DFT results

CdHoLiP₂ [Pnma] by r²SCAN -> V/N 20.3 A^3/atom
Co₆W₄Hf₂Si [R3̄m] by r²SCAN -> modulus of rigidity (G) 148 GPa, elastic modulus (E) 373 GPa
Pd₅B [P2₁/c] by anisotropic Eliashberg theory in PBEsol -> Tc obtained by solving the anisotropic Eliashberg equations 0.0 K
YScF6 [Pmc21] by r²SCAN -> heat of formation -4.33 eV/atom
TiKO₂ [R3̄m] by r²SCAN -> density 3.93 g/cm3, formation energy ΔEcp relative to the most competing phases 103 meV per atom, cohesive energy (E_coh) 5.39 eV/atom, DOS at the Fermi level 0.22 per eV per atom
MgCd2As2 [P42/nmc] by r²SCAN+rVV10 -> gravimetric O₂ uptake in the first step 4.0 %
TeSeO4 [Ima2], (011) surface by r²SCAN -> γ_surf 0.47 J/m^2
Pd₅As₃ [Amm2], compare: mixture by BEEF-vdW -> formation energy calculated with the BEEF-vdW functional -0.280 eV/atom, BEEF-vdW ensemble spread in E_form 0.087 eV/atom, ensemble spread of the energy of decomposition into competing phases 17 meV per atom, fraction of the ensemble in which it is lower in energy than the mixture of competing phases 5 %
KNdTc2O6 [R32] by r²SCAN -> heat of formation -2.25 eV/atom
Fe₃Sr₂O₆Te [I4/mmm] by r²SCAN -> density 3.99 g/cm3, formation energy ΔEcp relative to the most competing phases 20 meV per atom, cohesive energy (E_coh) 5.11 eV/atom
CrGe₃ [Cmmm] by r²SCAN -> net spin moment 0.04 μB per atom
NbLaBaO₅ [Pna2₁] by r²SCAN -> calculated min. direct gap 4.02 eV